{"compound": "Al2Te3 monolayer (α-In2Se3 prototype)", "system": "in a form with sixfold metals and the middle anion centred (AbCaB), on its own relaxed lattice", "method": "r2SCAN+rVV10", "remark": "not checked against measurements", "energy relative to the polar form [meV per 5-atom cell]": 276.46}
{"compound": "an α-In2Se3-type monolayer of Ga2S2Se (S-Ga-S-Ga-Se from the bottom)", "system": "the polar form is the one with its fourfold metal below, in a form with sixfold metals and the middle anion centred (AbCaB), on the polar form's lattice", "method": "r²SCAN", "remark": "not checked against measurements", "energy relative to the polar form [meV per 5-atom cell]": 587.08}
{"compound": "α-In2Se3-type monolayer of Ga2SSe2 (Se-Ga-S-Ga-Se from the bottom)", "system": "in a form with sixfold metals and the middle anion centred (AbCaB), on the polar form's lattice", "method": "LDA", "remark": "not checked against measurements", "energy relative to the polar form [meV per 5-atom cell]": 486.14}
{"compound": "α-In2Se3-type monolayer of Al2S2Se (S-Al-Se-Al-S from the bottom)", "system": "in a form with sixfold metals and the middle anion off-centre, on the polar form's lattice", "method": "LDA", "remark": "not checked against measurements", "energy relative to the polar form [meV per 5-atom cell]": -79.58}